Simulation summary

* baddeleyite-type hafnium(IV) oxide, W interstitial defect, charge +2, atom: Hf with 7 O at 2.04 to 2.31 Å and 1 W at 2.55 Å, 2.5 Å from the defect: HSE06 ΔSCF on r2SCAN geometries (remark: such values missed their lab check, which had only other elements; the frozen core may make Hf's shifts 10 to 20% too large) core-level Hf 4f binding-energy shift (relative to the perfect crystal) -0.73 eV
* non-crystalline HfO2 layer over a non-crystalline SiO2 underlayer, Hf atom (bonded to 7 O at 2.04 to 2.25 Å; 6.1 Å into the amorphous HfO2 from the interface) in a stack: HSE06 ΔSCF (remark: atoms' shifts narrowly missed their lab check; one small model of the interface; the frozen core made Hf's shifts 21% too large in test molecules) core-level Hf 4f binding-energy shift (relative to the mean line inside the amorphous HfO2) -0.04 eV